DFT results

PET-OMat-S (machine-learned potential) run on LiNaSc2Te4 in No. 123 finished: Hill shear modulus = 25.65 GPa, Young's modulus (Voigt–Reuss–Hill average) = 64.78 GPa, elastic stiffness coefficient c11 = 88.34 GPa, elastic stiffness coefficient c12 = 16.66 GPa, elastic stiffness coefficient c13 = 20.45 GPa, elastic stiffness coefficient c33 = 123.9 GPa
DFT-PBEsol run on Al6As8BGa in No. 156 finished: Hill shear modulus = 39.24 GPa, Young's modulus (Voigt–Reuss–Hill average) = 100.2 GPa, elastic stiffness coefficient c11 = 128.0 GPa, elastic stiffness coefficient c12 = 51.88 GPa, elastic stiffness coefficient c13 = 37.63 GPa, elastic stiffness coefficient c33 = 167.0 GPa
MACE-MPA-0+D3(BJ) (machine-learned potential) run on Al4SSe2Te in No. 156 finished: Hill shear modulus = 14.75 GPa, Young's modulus (Voigt–Reuss–Hill average) = 37.67 GPa, highest zone-center phonon frequency of the computed cell = 416.5 cm-1, ΔH_mix relative to Al2TeSe (P-6m2) and Al2SSe (P-6m2) = 23.67 meV atom⁻¹
MACE-MPA-0 (machine-learned potential) run on MoTa2W in No. 12 finished: Hill shear modulus = 89.58 GPa, Young's modulus (Voigt–Reuss–Hill average) = 242.6 GPa, Voigt-Reuss-Hill Poisson ratio ν_VRH = 0.354
SevenNet-l3i5 (machine-learned potential) run on Ge3Si2Sn3 in No. 8 finished: Hill shear modulus = 23.15 GPa, Young's modulus (Voigt–Reuss–Hill average) = 61.38 GPa, highest zone-center phonon frequency of the computed cell = 333.9 cm-1, ΔH_mix relative to Ge3Si5 (Cm) and Ge3Sn5 (Cm) = 54.03 meV atom⁻¹
PET-OMAD-S+D3(BJ) (machine-learned potential) run on AlGaInN3 in No. 4 finished: Hill shear modulus = 86.24 GPa, Young's modulus (Voigt–Reuss–Hill average) = 222.2 GPa, Voigt-Reuss-Hill Poisson ratio ν_VRH = 0.288, Vickers hardness (empirical model) = 13.02 GPa, polycrystalline P-wave velocity = 7.052 km/s, polycrystalline shear wave velocity = 3.845 km/s
PET-OMat-S (machine-learned potential) run on Ge3Ni3TaTi2 in No. 38 finished: Hill shear modulus = 67.86 GPa, Young's modulus (Voigt–Reuss–Hill average) = 178.8 GPa, highest zone-center phonon frequency of the computed cell = 297.8 cm-1, Voigt-Reuss-Hill Poisson ratio ν_VRH = 0.317, polycrystalline P-wave velocity = 5.378 km/s, polycrystalline shear wave velocity = 2.783 km/s
MACE-MPA-0 (machine-learned potential) run on GeO8SiTi2 in No. 5 finished: Hill shear modulus = 10.17 GPa, Young's modulus (Voigt–Reuss–Hill average) = 25.50 GPa, highest zone-center phonon frequency of the computed cell = 1008 cm-1, Voigt-Reuss-Hill Poisson ratio ν_VRH = 0.253, polycrystalline P-wave velocity = 3.708 km/s, polycrystalline shear wave velocity = 2.131 km/s
PET-OMat-S (machine-learned potential) run on Cs2SnGeBr3Cl3 in Pmmm finished: Hill shear modulus = 10.51 GPa, Young's modulus (Voigt–Reuss–Hill average) = 27.28 GPa, highest zone-center phonon frequency of the computed cell = 220.3 cm-1
PET-OMAD-S+D3(BJ) (machine-learned potential) run on Ga4Al2P3N3 in C222 finished: Hill shear modulus = 65.11 GPa, Young's modulus (Voigt–Reuss–Hill average) = 166.6 GPa, highest zone-center phonon frequency of the computed cell = 616.3 cm-1, ΔH_mix relative to Ga2AlN3 (I-4m2) and Ga2AlP3 (I-4m2) = 151.1 meV atom⁻¹, Voigt-Reuss-Hill Poisson ratio ν_VRH = 0.279, Vickers hardness (empirical model) = 9.832 GPa
PBE+D3(BJ) run on Ba2ClNaO6 in No. 225 finished: Hill shear modulus = 58.67 GPa, Young's modulus (Voigt–Reuss–Hill average) = 146.2 GPa, elastic stiffness coefficient c11 = 167.1 GPa, elastic stiffness coefficient c12 = 60.29 GPa, elastic stiffness coefficient c44 = 62.49 GPa, highest zone-center phonon frequency of the computed cell = 606.7 cm-1
DFT (LDA) run on B4 MgSe finished: Hill shear modulus = 14.52 GPa, Young's modulus (Voigt–Reuss–Hill average) = 39.71 GPa, elastic stiffness coefficient c11 = 71.63 GPa, elastic stiffness coefficient c12 = 43.08 GPa, elastic stiffness coefficient c13 = 37.94 GPa, elastic stiffness coefficient c33 = 67.62 GPa